B1 Ba2 Ga2 Ir2 (C2/m) / r2SCAN / colour CIELAB (L*): 70 / colour CIELAB (a*): -1 / colour CIELAB (b*): 0.00 / colour CIELAB (C*): 1
Cu2NiAl (P4/mmm) / r2SCAN / colour CIELAB (L*): 77 / colour CIELAB (a*): -2 / colour CIELAB (b*): 1 / colour CIELAB (C*): 2
La2 Pd4 Rh1 Sb3 (P-4m2) / r2SCAN / colour CIELAB (L*): 72 / colour CIELAB (a*): 1 / colour CIELAB (b*): 4 / colour CIELAB (C*): 4
Al3 Pd2 Sc3 (P-62m) / r2SCAN / colour CIELAB (L*): 80 / colour CIELAB (a*): 0.00 / colour CIELAB (b*): 4 / colour CIELAB (C*): 4
In3 Pt1 (Cmcm) / r2SCAN / colour CIELAB (L*): 86 / colour CIELAB (a*): 2 / colour CIELAB (b*): -1 / colour CIELAB (C*): 3
Pd5Ga2Al (Pbam) / r2SCAN / colour CIELAB (L*): 81 / colour CIELAB (a*): 1 / colour CIELAB (b*): 6 / colour CIELAB (C*): 6
Cu1 La2 Pt1 Sn4 (Amm2) / r2SCAN / colour CIELAB (L*): 77 / colour CIELAB (a*): 3 / colour CIELAB (b*): 1 / colour CIELAB (C*): 3
Ni5 Ti3 (P4/mmm) / r2SCAN / colour CIELAB (L*): 77 / colour CIELAB (a*): -1 / colour CIELAB (b*): -5 / colour CIELAB (C*): 5
Bi2 S6 Ta3 (P63/mcm) / r2SCAN / colour CIELAB (L*): 64 / colour CIELAB (a*): 5 / colour CIELAB (b*): -2 / colour CIELAB (C*): 5
In4 Mg5 (I4/mmm) / r2SCAN / colour CIELAB (L*): 95 / colour CIELAB (a*): 0.00 / colour CIELAB (b*): -1 / colour CIELAB (C*): 1
Mg2 Rh1 (Pnma) / r2SCAN / colour CIELAB (L*): 78 / colour CIELAB (a*): 4 / colour CIELAB (b*): 7 / colour CIELAB (C*): 7
Ba2 Co1 N1 Pd1 (P4/mmm) / r2SCAN / colour CIELAB (L*): 73 / colour CIELAB (a*): 2 / colour CIELAB (b*): 0.00 / colour CIELAB (C*): 2
Hf1 Mg2 Sc2 (I4/mmm) / r2SCAN / colour CIELAB (L*): 83 / colour CIELAB (a*): -4 / colour CIELAB (b*): 9 / colour CIELAB (C*): 10
Ge4 La2 Pt3 Sc1 (P-4m2) / r2SCAN / colour CIELAB (L*): 73 / colour CIELAB (a*): 4 / colour CIELAB (b*): -1 / colour CIELAB (C*): 4
Ge1 Pt2 Zr1 (Cmcm) / r2SCAN / colour CIELAB (L*): 78 / colour CIELAB (a*): -2 / colour CIELAB (b*): 2 / colour CIELAB (C*): 3
Al1 Mg2 Pt2 (C2/c) / r2SCAN / colour CIELAB (L*): 80 / colour CIELAB (a*): -2 / colour CIELAB (b*): 9 / colour CIELAB (C*): 10